unsupported (101) nanosheet comprising 3 cationic layers of t-Hf0.5Zr0.5O2 (P42/nmc), indexed on a 3.6 × 3.6 × 5.2 Å cell, Hf and Zr in alternate planes, in-plane lattice relaxed, with areas as cut, bare
functional: r²SCAN+rVV10
remark: not checked against measurements
average bond length of 3-fold coordinated O at the surface with the lower vacuum level: 2.14 Å
mean Bader charge on O atoms coordinated by 3 cations on the lower-vacuum-level face: -1.33 e
average bond length of 4-fold coordinated O at the surface with the lower vacuum level: 2.19 Å
mean Bader charge on O atoms coordinated by 4 cations on the lower-vacuum-level face: -1.35 e